Computed values

| formula | symmetry | case | method | n_film(532 nm) | optical constant k of the film at 532 nm |
|---|---|---|---|---|---|
| Mg3Nb6O11 | P-3m1, trigonal | gap: own, wavelength: 532, pitch: 239, height: 266 | r2SCAN, with independent particles | 3.77 | 1.53 |